DFT results

1. La₆Co₂N in C2/m, #12: BEEF-vdW mean density of states in a window of roughly ±0.2 eV centred on E_F 1.068 states/eV per atom
2. CaNbRh₂, thin (110)-oriented layer, about 9 Å thick, orientation given in the ordered crystal's axes, with strontium in place of the outermost calcium: rev-vdW-DF2 mean density of states in a window of roughly ±0.2 eV centred on E_F 0.810 states/eV per atom
3. Mg₃Pd₄Al₂ in P-3m1, #164, (10-10) surface plane, t_film = 11.3 Å: HSE06 mean density of states in a window of roughly ±0.2 eV centred on E_F 0.285 states/eV per atom
4. SnTe₃ in P4/nmm, #129, (100) surface plane, t_film = 11.0 Å: r2SCAN+SOC (remark: doubtful) mean density of states in a window of roughly ±0.2 eV centred on E_F 0.325 states/eV per atom
5. HfZr₅Ru₄ in P4/mmm, #123, (110) surface plane, t_film = 4.6 Å: PBEsol (remark: doubtful) mean density of states in a window of roughly ±0.2 eV centred on E_F 0.890 states/eV per atom
6. Fe₂AlB₂ in P4/mbm, #127, (101) surface plane, t_film = 8.8 Å: PBEsol mean density of states in a window of roughly ±0.2 eV centred on E_F 0.524 states/eV per atom, spin polarisation near the Fermi level 21.76 %, highest spin magnetic moment among all atomic sites 1.120 μ_B
7. Ni3Ge in Pmmn, (001) surface, 8.6 Å film: PBEsol mean density of states in a window of roughly ±0.2 eV centred on E_F 1.000 states/eV per atom
8. V₃Cr₄ in R3m, #160, (11-20) surface plane, t_film = 4.0 Å: r2SCAN mean density of states in a window of roughly ±0.2 eV centred on E_F 1.421 states/eV per atom
9. TiAl3, (111) film, about 9 Å thick: LDA (VWN) mean density of states in a window of roughly ±0.2 eV centred on E_F 0.431 states/eV per atom
10. YFeIrSi2 in I-4m2, (100) surface, 8.0 Å film: N12 mean density of states in a window of roughly ±0.2 eV centred on E_F 0.737 states/eV per atom, spin polarisation near the Fermi level -22.91 %, highest spin magnetic moment among all atomic sites 1.956 μ_B
11. ThCr2Si2-type SmCo₂Si₂, (101) surface plane, t_film = 3.6 Å: PBEsol mean density of states in a window of roughly ±0.2 eV centred on E_F 2.448 states/eV per atom, spin polarisation near the Fermi level 67.98 %, highest spin magnetic moment among all atomic sites 5.596 μ_B
12. BaAg₂Al in P6₃/mmc, #194, (10-10) surface plane, t_film = 11.9 Å: HSE06 mean density of states in a window of roughly ±0.2 eV centred on E_F 0.522 states/eV per atom
13. SrNiGa₃ in I4mm, #107, (100) surface plane, t_film = 10.7 Å: LDA (remark: doubtful) mean density of states in a window of roughly ±0.2 eV centred on E_F 0.582 states/eV per atom
14. SrYZn2Ga2 in P-3m1, (11-20) surface, 8.9 Å film: mBEEF mean density of states in a window of roughly ±0.2 eV centred on E_F 0.600 states/eV per atom
15. Ba₂CaNbO₆ in C2/m, #12, (010) surface plane, t_film = 8.9 Å: EV93 mean density of states in a window of roughly ±0.2 eV centred on E_F 1.038 states/eV per atom
16. HfAuCuZn in F-43m, #216, (110) surface plane, t_film = 8.9 Å: r2SCAN mean density of states in a window of roughly ±0.2 eV centred on E_F 0.504 states/eV per atom
17. Ni₂AuSn₂Sb₂ in R-3m, #166, (10-11) surface plane, t_film = 11.0 Å: SG4 mean density of states in a window of roughly ±0.2 eV centred on E_F 0.550 states/eV per atom
18. Ru₃CoAl₄ in I4/mmm, #139: vdW-DF-cx mean density of states in a window of roughly ±0.2 eV centred on E_F 0.669 states/eV per atom
19. Sr₂CaAg₆ in P6/mmm, #191: AM05 mean density of states in a window of roughly ±0.2 eV centred on E_F 0.354 states/eV per atom
20. In₅Sn₆ in C2/m, #12, (110) surface plane, t_film = 16.2 Å: r2SCAN mean density of states in a window of roughly ±0.2 eV centred on E_F 0.412 states/eV per atom
21. LaCoPO, thin (100)-oriented layer, thickness ≈ 10 Å, Y substituted for the outermost La: HSE06 (remark: doubtful) mean density of states in a window of roughly ±0.2 eV centred on E_F 0.185 states/eV per atom
22. Y₅PtSe₄ in I4/mmm, #139: PBEsol (remark: doubtful) mean density of states in a window of roughly ±0.2 eV centred on E_F 0.495 states/eV per atom
23. LaAg₄Al₂, thin (100)-oriented layer, slab thickness of about 10 Å, surface indexed in the ordered cell: HSEsol (remark: doubtful) mean density of states in a window of roughly ±0.2 eV centred on E_F 0.411 states/eV per atom
24. Ti3Ta in Imm2, (100) surface, 4.2 Å film: r2SCAN mean density of states in a window of roughly ±0.2 eV centred on E_F 1.216 states/eV per atom